First-principles data

Sb₂O(SO₄)(TeO₃) (P1̄, no. 2) by DFT-r2SCAN -> shear modulus G 18.5 GPa, Young's modulus E 48.0 GPa, lateral contraction ratio ν 0.29, density 4.78 g/cm³, inverse volume compressibility 37.0 GPa, universal anisotropic index 1.7